At the r2SCAN meta-GGA level, Si solute at the Σ9(114)[1$\bar{1}$0] STGB in bcc W (one W atom replaced by solute per 0.85 nm² of GB, 2.0 Å from the boundary plane) (remark: this method missed its lab check) shows a segregation energy from a substitutional site in bulk W (negative if bound) of -0.57 eV.